Calculated properties

transition state of the gas-phase reaction CoCp(CO)2 + Si(OCH3)(OSiH3)3 → Co(CH3O)(CO)2 + Si(OSiH3)3(cyclo[CHCHCHCHCH]), triplet path, step 2 of 2; second reactant: a molecular model of a methoxy group; surface modeled: silica; ωB97X-D3(BJ); r(Si–C) for the bond made in the reaction 1.89 Å; MBO(Si–C) for the bond formed during the reaction 0.96
bare Pt(111), Cl atom (in BCl2; bonded to B) of the adsorbed product of the step BCl3 → BCl2* + Cl*, coverage 0.94 per nm²; RPBE ΔSCF on r2SCAN+rVV10 geometries (remark: not checked against measurements; the program warned about the relaxation's electronic state; the product may have lower forms); Cl 2p3/2 binding energy shift relative to Cl bonded to B in gas-phase BCl3 (work function of the adsorbate-free surface added) -2.83 eV